First-principles data

compound & symmetry & system & functional & remark & result \\
\hline
BaSrYTaO6 & I-4 & - & HSE06 & doubtful: the cell and its end members may not have kept one structure & energy of mixing from Ba2YTaO6 and Sr2YTaO6 in the I4/m structure 5.770 meV/atom \\
tetragonal In$_2$AgAsSe$_2$(100) surface & No. 119 & 8.5 Å thick film & HISS+SOC & - & electron affinity 4.52 eV \\
Ta2W2Se7Te & Pm & Fe substituting for Ta (next to 5 Se and 1 Te), 1 in 4 & BEEF-vdW & doubtful & net spin moment of the cell 0.691 μB \\
trirutile Ta$_2$ZnO$_6$(100) surface & - & 4.7 Å thick film & r2SCAN & - & ionization energy 7.86 eV \\
RuNi5Al6 & Cmmm & (010) surface, 18.4 Å film & r2SCAN & - & mean distance to the nearest neighbour 2.463 Å; distance between the film's outermost nuclei 16.57 Å; shortest distance between two atoms 2.407 Å \\
Ir3PtGa4 & P4/mmm & (110) surface, 8.2 Å film & HSE06 & doubtful: it includes the strain energy of another functional's geometry & surface energy 1.67 J/m² \\
Cr4AlB6 & Cmmm & - & LDA & - & density of states within about 0.4 eV of the Fermi level 0.546 states/eV per atom \\
monoclinic Mo-Ru-Co compound MoRu$_7$Co$_2$ & No. 8 & - & LDA & - & density of states within about 0.4 eV of the Fermi level 1.051 states/eV per atom \\
tetragonal Ti-Fe-Pd compound Ti$_4$Fe$_3$Pd & No. 123 & neutral iron vacancy defect (Vac$_{Fe}$) (site 3 of 3), 32 atoms/cell & LDA & - & density of states within about 0.4 eV of the Fermi level 1.012 states/eV per atom; spin polarisation near the Fermi level 2.55 %; net spin moment of the cell 0.455 μB; largest spin moment on one atom 0.204 μB \\
Cl₃RbSr (001) surface & Pnma, #62 & 7.6 Å film & HISS & doubtful: it includes the strain energy of another functional's geometry & surface energy 0.24 J/m² \\
rhombohedral sodium indium selenide NaInSe$_2$(11-20) surface & No. 166 & 7.9 Å thick film & r2SCAN & - & surface energy 0.33 J/m² \\
rhombohedral magnesium cadmium telluride Mg$_4$CdTe$_5$(11-20) surface & No. 160 & 9.1 Å thick film & r2SCAN & - & computed smallest direct gap 2.750 eV \\